Computed values

At the dielectric-dependent r2SCAN hybrid on r2SCAN geometries level, C on Si's site at the Frank partial of vacancy type in Si (Fd-3m) (Burgers vector 1/3⟨111⟩, line along ⟨110⟩, fault plane (111), core structure: 5/7 ring, with every atom fourfold, one defect per 15.4 Å of line) (remark: the same calculation in r2SCAN missed its lab check) shows a binding energy to the dislocation in charge state 0 (positive = attractive) of 1.74 eV.